Q: What does the Bethe-Salpeter equation (on r²SCAN's bands, from HSE06's gap) give for Zn2GaVN4 (Pbca) (gap: HSE06)?
A: The photon energy of the first bright exciton (counted from HSE06's gap) is 2.88 eV.

Q: What does the Bethe-Salpeter equation (on r²SCAN's bands, from HSE06's gap) give for MgTe₆O₁₃ (R3̄) (gap: HSE06)?
A: The photon energy of the first bright exciton (counted from HSE06's gap) is 3.89 eV.

Q: What does the Bethe-Salpeter equation (on r²SCAN's bands, from HSE06's gap) give for CdRa₂O₃ (Cmc2₁) (gap: HSE06)?
A: The photon energy of the first bright exciton (counted from HSE06's gap) is 2.19 eV.

Task: estimate the the Bethe-Salpeter equation (on r²SCAN's bands, from HSE06's gap) result for Ba6Ga10Al2O23(O2) (C2) (gap: HSE06).
Answer: photon energy of the first bright exciton (counted from HSE06's gap) 4.59 eV

Task: estimate the the Bethe-Salpeter equation (on r²SCAN's bands, from HSE06's gap) result for BaV₂O₈Se (Pnma) (gap: HSE06).
Answer: photon energy of the first bright exciton (counted from HSE06's gap) 2.22 eV

Q: What does the Bethe-Salpeter equation (on r²SCAN's bands, from HSE06's gap) give for Ge3I4Br2 (Fdd2) (gap: HSE06)?
A: The photon energy of the first bright exciton (counted from HSE06's gap) is 2.62 eV.